PBEsol on r2SCAN geometries gives the niobium interstitial in tetragonal Ta4N3 (I4/mmm, No. 139) (ordered-vacancy NaCl-type structure) (remark: not checked against measurements) a solution energy (against bulk Nb) of 8.76 eV.

PBE0-D3(BJ) on r2SCAN+rVV10 geometries gives one Ar atom in amorphous Na2Si2O5 (at one cell's lowest site, centred 2.26 Å from the nearest atom of the undisturbed glass, closest contact Ar to Na 2.73 Å) (remark: not checked against measurements; a learned potential made the glass; bonds of the glass change) a solution energy (from the free gas, negative if bound) of 0.09 eV.

PBEsol on r2SCAN geometries predicts that interstitial K in amorphous W50Si20N30 (seeded in the largest open-volume sites and relaxed, site-averaged) (remark: not checked against measurements; a learned potential made the glass) has a solution energy (against bulk K) of 2.69 eV.

DD-PBE0 on r2SCAN geometries gives an extra Sn atom in organosilicate glass (SiCOH) with one methyl group to three Si (charge +1, Fermi level at mid-gap, mean over cells' lowest sites) (remark: not checked against measurements; the glass is a bond-switching model) a solution energy (against a free Sn atom) of -0.93 eV.

r2SCAN+rVV10 on r2SCAN geometries gives an interstitial metal impurity, Ni, in hydrogenated amorphous Si with 10 at.% H (charge state q = 0, lowest-energy site per supercell, averaged over supercells) (remark: not checked against measurements; a learned potential made the glass; the glass settled further in some cells) a solution energy (against bulk Ni) of -0.59 eV and a solution energy (against a free Ni atom) of -5.44 eV.

r2SCAN+rVV10 on rescaled r2SCAN geometries predicts that the V_C–O complex in hexagonal vanadium aluminum carbide (V2AlC) (P63/mmc, No. 194) (O coordinated by 6 V, vacancy formation energy included, O referenced to O2 gas and removed C to elemental C) (remark: not checked against measurements) has a solution energy (without zero-point energy) of -2.08 eV and a solution energy (with zero-point energy from r2SCAN) of -2.05 eV.

RPBE on r2SCAN geometries gives the germanium interstitial in trigonal ditantalum nitride (Ta2N) (P-31m, No. 162) (remark: not checked against measurements; a lower, disordered structure isn't counted; it pushes an atom of N off its site) a solution energy (against bulk Ge) of 5.27 eV.

RPBE on r2SCAN geometries gives a gold substitutional on hafnium in cubic hafnium monocarbide (HfC) (Fm-3m, No. 225) (remark: not checked against measurements) a solution energy (against bulk Au and bulk Hf) of 7.01 eV.

optB86b-vdW on r2SCAN geometries gives the silver interstitial in tetragonal Nb4N3 (I4/mmm, No. 139) (remark: not checked against measurements) a solution energy (against bulk Ag) of 5.56 eV.

RPBE on r2SCAN geometries gives an osmium substitutional on nickel in trigonal Ni2Al3 (P-3m1, No. 164) (chemical-potential range limited by precipitation of the pure elements or by vacancies forming spontaneously, without other compounds as competing phases) (remark: not checked against measurements) a solution energy (Ni-rich, Os from bulk Os) of 0.93 eV and a solution energy (Al-rich, Os from bulk Os) of -0.56 eV.

PBEsol on r2SCAN geometries predicts that an interstitial La atom in a-SiOₓ (x = 1.75) (charge state +1, EF at midgap, averaged over the lowest-energy site of each cell) (remark: not checked against measurements; the glass is a bond-switching model) has a solution energy (against bulk La) of -0.72 eV and a solution energy (against a free La atom) of -5.46 eV.

PBEsol on r2SCAN geometries gives an indium substitutional on aluminum in hexagonal Ta2AlC (P63/mmc, No. 194) (remark: not checked against measurements) a solution energy (against bulk In and bulk Al) of 0.63 eV.

RPBE on r2SCAN geometries predicts that a rhenium substitutional on iridium in cubic IrAl (Pm-3m, No. 221) (remark: not checked against measurements; may not be converged with the cell's size) has a solution energy (against bulk Re and bulk Ir) of 0.90 eV.

r2SCAN+rVV10 on rescaled r2SCAN geometries predicts that the P–vacancy complex in cubic tungsten (W) (Pm-3n, No. 223) (most stable inequivalent W site, P coordinated by 10 W, vacancy formation included, P from PH3 releasing H2) (remark: not checked against measurements) has a solution energy (without zero-point energy) of 0.87 eV and a solution energy (with zero-point energy from r2SCAN) of 0.68 eV.

RPBE on r2SCAN geometries gives Os on C's site in Ti3SiC2 (P63/mmc) (remark: not checked against measurements) a solution energy (against bulk Os and diamond) of 6.14 eV.

r2SCAN predicts that interstitial Ir in NbN (P-6m2) (remark: not checked against measurements) has a solution energy (against bulk Ir) of 11.23 eV.

PBEsol on rescaled r2SCAN geometries gives the chlorine interstitial in hexagonal palladium silicide (Pd2Si) (P-62m, No. 189) (lowest-energy site, Cl coordinated by 9 Pd and 2 Si, host Si atoms relaxed off their lattice sites, Cl2(g) reference) (remark: not checked against measurements) a solution energy (without zero-point energy) of 2.52 eV and a solution energy (with zero-point energy from r2SCAN) of 2.54 eV.

optB86b-vdW on r2SCAN geometries gives a magnesium substitutional on aluminum in cubic purple gold (AuAl2) (Fm-3m, No. 225) (remark: not checked against measurements) a solution energy (against bulk Mg and bulk Al) of -0.02 eV.

PBEsol on r2SCAN geometries predicts that a tin substitutional on niobium in tetragonal niobium trialuminide (NbAl3) (I4/mmm, No. 139) (remark: not checked against measurements) has a solution energy (against bulk Sn and bulk Nb) of 4.41 eV.

RPBE on r2SCAN geometries predicts that an extra Y atom in amorphous WSi2 (relaxed from the largest voids, mean over sites) (remark: not checked against measurements; a learned potential made the glass) has a solution energy (against bulk Y) of -1.06 eV.

r2SCAN gives interstitial Zn in amorphous Ta75Si25 (seeded in the largest open-volume sites and relaxed, site-averaged) (remark: not checked against measurements; a learned potential made the glass) a solution energy (against bulk Zn) of 1.21 eV.

optB86b-vdW on r2SCAN geometries predicts that a beryllium substitutional on nitrogen in hexagonal vanadium mononitride (VN) (P-6m2, No. 187) (chemical-potential range limited by precipitation of the pure elements or by vacancies forming spontaneously, without other compounds as competing phases) (remark: not checked against measurements; a structure wasn't relaxed in its final electronic state) has a solution energy (V-rich, Be from bulk Be) of 3.83 eV and a solution energy (N-rich, Be from bulk Be) of 6.56 eV.

PBEsol on r2SCAN geometries predicts that scandium at a substitutional site in cubic molybdenum (Mo) (Im-3m, No. 229) (remark: not checked against measurements) has a solution energy (against bulk Sc) of -0.17 eV.

PBEsol on r2SCAN geometries gives a titanium substitutional on silicon in cubic nickel disilicide (NiSi2) (Fm-3m, No. 225) (remark: not checked against measurements) a solution energy (against bulk Ti and bulk Si) of -0.40 eV.